Simulation summary

CsCl-type TlBr [Pm$\bar{3}$m], using the r2SCAN-rVV10 relaxed structure by AFQMC → energy of cohesion 2.84 eV/atom; vs observed: cohesive energy = 2.389 eV per atom (CsCl type)
Ga2SnGeS6 [Fdd2] by DFT-r2SCAN → energy of cohesion 3.62 eV/atom
cubic BaSnO3 [Pm-3m] by DFT-r2SCAN → energy of cohesion 5.23 eV/atom
rock-salt TiN by DFT-r2SCAN → energy of cohesion 6.67 eV/atom; vs observed: cohesive energy = 6.63 eV per atom (cubic, atomization energy from thermochemical data at 298 K)
V5Ge3 [I4/mcm] by DFT-r2SCAN → energy of cohesion 4.80 eV/atom
tetragonal TlSe, using the r2SCAN-rVV10 relaxed structure by RPA → energy of cohesion 2.65 eV/atom
PbHfO3 [Pbam] by DFT-r2SCAN → energy of cohesion 6.31 eV/atom
monoclinic WO2 [P21/c] by DFT-r2SCAN → energy of cohesion 6.63 eV/atom; vs observed: cohesive energy = 6.71 eV per atom (heats of formation)
spinel Sn3N4 [Fd-3m] by DFT-r2SCAN → energy of cohesion 4.02 eV/atom
UAs2 [P4/nmm] by DFT-r2SCAN → energy of cohesion 4.66 eV/atom
Ba$_{8}$Sn$_{4}$S$_{15}$ [Pca2$_{1}$] by DFT-r2SCAN → energy of cohesion 4.45 eV/atom
BaMnO$_{3}$ [P6$_{3}$mc] by DFT-r2SCAN → energy of cohesion 5.38 eV/atom
Cr3Si-type Mo$_{3}$Si by DFT-r2SCAN → energy of cohesion 5.72 eV/atom
FeB-type MnB by DFT-r2SCAN → energy of cohesion 5.16 eV/atom
CoGa$_{3}$ [P4$_{2}$/mnm], based on the r2SCAN crystal structure by RPA → energy of cohesion 3.35 eV/atom
kagome-staircase Ni$_{3}$V$_{2}$O$_{8}$ by DFT-r2SCAN → energy of cohesion 5.49 eV/atom